Calculated properties

| compound | space group | case | theory | near-Fermi-level density of states (DOS, window half-width ≈ 0.2 eV) [states/eV per atom] |
|---|---|---|---|---|
| CdSbBiS | P4/nmm | pressurized to 3 GPa | r2SCAN meta-GGA | 0.131 |